Simulation summary

| Compound | Symmetry | Theory | Calculated direct bandgap Eg,dir (G0W0 with SOC) [eV] | Calculated G0W0+SOC direct–fundamental gap difference [eV] |
|---|---|---|---|---|
| LiGe2N3 | Cmc21, No. 36 | G0W0@r2SCAN (with r2SCAN's spin-orbit coupling added) | 4.78 | 0.00 |
| warwickite MgGaO4B | - | G0W0@r2SCAN (with r2SCAN's spin-orbit coupling added) | 6.57 | 0.03 |
| Ga4SrSe7 | Pmn21, No. 31 | G0W0@r2SCAN (with r2SCAN's spin-orbit coupling added) | 3.21 | 0.00 |
| chalcopyrite magnesium silicon arsenide | - | G0W0@r2SCAN (with r2SCAN's spin-orbit coupling added) | 2.05 | 0.00 |
| LuLiTeS | P3m1, No. 156 | G0W0@r2SCAN (with r2SCAN's spin-orbit coupling added) | 3.94 | 1.08 |
| ordered MgSn0.5Ge0.5N2 | Pmn21, No. 31 | G0W0@r2SCAN (with r2SCAN's spin-orbit coupling added) | 3.09 | 0.00 |
| SrNb2O6 | P21/c | G0W0@r2SCAN (with r2SCAN's spin-orbit coupling added) | 5.00 | 0.00 |
| HfCdN2 | P3m1, No. 156 | G0W0@r2SCAN (with r2SCAN's spin-orbit coupling added) | 2.02 | 0.00 |
| Ga2Ca5As6 | Pbam, No. 55 | G0W0@r2SCAN (with r2SCAN's spin-orbit coupling added) | 0.94 | 0.00 |
| InSc3S6 | R3, No. 146 | G0W0@r2SCAN (with r2SCAN's spin-orbit coupling added) | 3.13 | 0.39 |
| KTeF5 (potassium pentafluorotellurate) | Pbcm, No. 57 | G0W0@r2SCAN (with r2SCAN's spin-orbit coupling added) | 9.34 | 0.25 |
| HgCa2Se3 | Cc, No. 9 | G0W0@r2SCAN (with r2SCAN's spin-orbit coupling added) | 2.94 | 0.04 |
| LaGaTe2 | P21/m | G0W0@r2SCAN (with r2SCAN's spin-orbit coupling added) | 1.67 | 0.06 |
| Al5As3S3 | Cm, No. 8 | G0W0@r2SCAN (with r2SCAN's spin-orbit coupling added) | 3.16 | 0.33 |
| Si(CN2)2 (silicon dicarbodiimide) | Pn-3m, No. 224 | G0W0@r2SCAN | 7.00 | 0.00 |
| Bi2OSe2 | P4/nmm, No. 129 | G0W0@r2SCAN (with r2SCAN's spin-orbit coupling added) | 0.65 | 0.00 |
| pyroxene-type GaBiO3 | - | G0W0@r2SCAN (with r2SCAN's spin-orbit coupling added) | 3.38 | 0.08 |
| Ti3Ba4O10 | Fmm2, No. 42 | G0W0@r2SCAN (with r2SCAN's spin-orbit coupling added) | 4.44 | 0.28 |
| BeSiAsP | Cc, No. 9 | G0W0@r2SCAN (with r2SCAN's spin-orbit coupling added) | 1.93 | 0.00 |
| ZnTlLiSe2 | P3m1, No. 156 | G0W0@r2SCAN (with r2SCAN's spin-orbit coupling added) | 1.92 | 0.04 |
| ordered MgSe0.2S0.8 | R-3m, No. 166 | G0W0@r2SCAN (with r2SCAN's spin-orbit coupling added) | 4.67 | 0.93 |
| orthorhombic calcium titanate | Pnma, No. 62 | G0W0@r2SCAN | 4.28 | 0.00 |
| ordered MgSnAs1.5P0.5 | C2, No. 5 | G0W0@r2SCAN (with r2SCAN's spin-orbit coupling added) | 1.57 | 0.00 |
| BaCa2As2O8 | R-3m, No. 166 | G0W0@r2SCAN (with r2SCAN's spin-orbit coupling added) | 7.00 | 0.00 |
| Cd2Si2AsP3 | C2 | G0W0@r2SCAN (with r2SCAN's spin-orbit coupling added) | 2.02 | 0.00 |
| Sn2BeCaAs4 | I-4, No. 82 | G0W0@r2SCAN (with r2SCAN's spin-orbit coupling added) | 1.00 | 0.00 |
| Nb2SrSb2O9 | I4/mmm, No. 139 | G0W0@r2SCAN (with r2SCAN's spin-orbit coupling added) | 3.26 | 0.44 |
| ordered Mg0.25Cd0.5Zn0.25Te | I-4, No. 82 | G0W0@r2SCAN (with r2SCAN's spin-orbit coupling added) | 2.25 | 0.00 |
| Sn6SiO8 | P63mc, No. 186 | G0W0@r2SCAN (with r2SCAN's spin-orbit coupling added) | 3.23 | 0.04 |
| Ta3YO9 | P21/m, No. 11 | G0W0@r2SCAN (with r2SCAN's spin-orbit coupling added) | 5.33 | 0.12 |
| Bi2Ca3Te6 | R-3m, No. 166 | G0W0@r2SCAN (with r2SCAN's spin-orbit coupling added) | 0.79 | 0.00 |
| Ga7Li2 | Cm, No. 8 | G0W0@r2SCAN (with r2SCAN's spin-orbit coupling added) | 0.82 | 0.53 |